| Compound | Symmetry | System | Theory | Bader charge of Li [e] | Magnetic moment of Li [μB] | Relaxation volume [Å³] | Shortest Li-Ni distance [Å] | Shortest Li-Al distance [Å] |
|---|---|---|---|---|---|---|---|---|
| Ni₂Al₃ | P-3m1 | Li(Al), the lowest of the inequivalent sites | r²SCAN | 0.83 | 0 | 0.2 | 2.44 | 2.67 |